When Cu4BS3 [R-3] is calculated with HSE06, the magnetic moment is 0.00 Bohr magnetons per atom. We ran r²SCAN+rVV10 on RbAu3Se2 [P-3m1] and found that its magnetic moment is 0.00 Bohr magnetons per atom. When MnSnO4 [P2/c] is calculated with r²SCAN+rVV10, the magnetic moment is 0.00 Bohr magnetons per atom. When the potassium copper iron selenide KCuFeSe2 [Cccm] is calculated with r2SCAN, the magnetic moment is 0.00 Bohr magnetons per atom.